First-principles data

Q: What does r2SCAN give for Dy2Mn3Si in R-3m?
A: The incompressibility is 68 GPa.

Q: What does r2SCAN give for Mn6InSb in P-6m2?
A: The incompressibility is 68 GPa.

Q: What does r2SCAN give for Ti₃Rh₂ in P4/mmm, #123?
A: The incompressibility is 179 GPa.

Task: estimate the r2SCAN+rVV10 result for LiGeSe in C2/c, #15.
Answer: incompressibility 34 GPa

Task: estimate the r2SCAN result for CaCePaO₅F in Cm, #8.
Answer: incompressibility 158 GPa

Q: What does PBEsol give for Ba₂CoCu₂N₂ in Cmce, #64?
A: The incompressibility is 73 GPa.

Q: What does r2SCAN+rVV10 give for NaZnIn3Bi4 in P-43m?
A: The incompressibility is 38 GPa.

Q: What does PBEsol give for Cr2TiNb16VO14 in P4/mmm?
A: The incompressibility is 243 GPa.

Task: estimate the r2SCAN result for Hf₂Co₃IrIn₂ in Pn3̄m, #224.
Answer: incompressibility 162 GPa

Task: estimate the r2SCAN result for Mo₂TcNi₃Si₃ in Pnma, #62.
Answer: incompressibility 248 GPa

Q: What does r2SCAN give for TiNb₂Fe₆Sn₃ in Immm, #71?
A: The incompressibility is 143 GPa.

Task: estimate the r2SCAN result for ZrNb₃Mn₈ in Cm, #8.
Answer: incompressibility 100 GPa

Task: estimate the r2SCAN+U result for LiCuMgCrO4 in Cm.
Answer: incompressibility 160 GPa

Q: What does r2SCAN give for Be₃N₂ in P6₃/mmc, #194?
A: The incompressibility is 223 GPa.

Task: estimate the r2SCAN result for TiCrB₄ in P6/mmm, #191 (spin-unpolarized).
Answer: incompressibility 282 GPa

Q: What does r2SCAN+U give for MgMo4O8 in C2?
A: The incompressibility is 111 GPa.

Q: What does r2SCAN give for W₃Re₅C₈ in P6̄m2, #187?
A: The incompressibility is 424 GPa.

Q: What does r2SCAN give for V2RuSi6 in C2?
A: The incompressibility is 201 GPa.

Task: estimate the r2SCAN result for Sc2Rh4IrAlB2 in P4/mbm.
Answer: incompressibility 215 GPa

Task: estimate the r2SCAN+U result for WO₂ in Pmna, #53.
Answer: incompressibility 154 GPa

Q: What does r2SCAN give for MnCo₂B in Immm, #71?
A: The incompressibility is 192 GPa.

Task: estimate the PBEsol result for W₃Mo₃Co₄Be₂C₂ in F4̄3m, #216.
Answer: incompressibility 302 GPa

Task: estimate the r2SCAN result for Sc₂Se₃ in R3̄c, #167.
Answer: incompressibility 72 GPa

Task: estimate the r2SCAN result for LiCuMn3Se4 in P-42m.
Answer: incompressibility 49 GPa

Task: estimate the r2SCAN result for Ni₂Si in P6̄2m, #189.
Answer: incompressibility 216 GPa
When Ni2Si (orthorhombic Pbnm, Pnma) is measured, the bulk modulus is 147 GPa (x-ray diffraction).

Q: What does r2SCAN+U give for Mg₅V₃O₈ in Amm2, #38?
A: The incompressibility is 174 GPa.

Q: What does r2SCAN give for LaCoN in P4₂/mmc, #131?
A: The incompressibility is 130 GPa.

Q: What does r2SCAN+U give for LuCr₂Mo₅O₁₂ in P1, #1?
A: The incompressibility is 198 GPa.

Task: estimate the r2SCAN+U result for Na2CrMoO4 in P2/m.
Answer: incompressibility 122 GPa

Q: What does r2SCAN give for ZnMo₂O₆ in P321, #150?
A: The incompressibility is 215 GPa.

Q: What does r2SCAN give for Y₂ScFe₆Os₃B₆ in R3̄m, #166?
A: The incompressibility is 198 GPa.

Q: What does r2SCAN give for Fe2P-type Pt2Ge in P-62m?
A: The incompressibility is 191 GPa.